When Zn3CdSe4 in I-42m is calculated with PBE+D3(BJ) (remark: doubtful: the cell and its end members may not have kept one structure), the mixing enthalpy with respect to P4/nmm ZnSe and P4/nmm CdSe is 23.07 meV atom⁻¹.